Simulation summary

## Hf2Ni2Cu3 in C2/m, No. 12
r2SCAN results
absorption cross section per unit volume of a small sphere in water from 400 to 700 nm: 16 μm²/μm³
absorption cross section per unit volume of a small sphere in water from 700 to 1350 nm: 4.9 μm²/μm³

## Mg4Pt15Zn in P4/mmm
r2SCAN results
absorption cross section per unit volume of a small sphere in water from 400 to 700 nm: 14 μm²/μm³
absorption cross section per unit volume of a small sphere in water from 700 to 1350 nm: 3.8 μm²/μm³

## YNiCu2Zn in Imm2, No. 44
r2SCAN results
absorption cross section per unit volume of a small sphere in water from 400 to 700 nm: 20 μm²/μm³
absorption cross section per unit volume of a small sphere in water from 700 to 1350 nm: 4.5 μm²/μm³

## CaMgCuGa in C2/m, No. 12
r2SCAN results
absorption cross section per unit volume of a small sphere in water from 400 to 700 nm: 20 μm²/μm³
absorption cross section per unit volume of a small sphere in water from 700 to 1350 nm: 4.7 μm²/μm³